Calculated properties

| crystal | space group | case | theory | DOS within ~0.4 eV of EF [states/eV per atom] |
|---|---|---|---|---|
| PdSbF₆ | Fm3̄m | bismuth substitutional on antimony (Bi(Sb)), 1 of 4 replaced | MS-B86bl | 0.393 |